## Ti3RePt2 [P4/mmm]
DFT-PBEsol results
heat of formation: -0.75 eV/atom

## Bi2S2Se [R-3m, no. 166]
rVV10 results
compression modulus: 38 GPa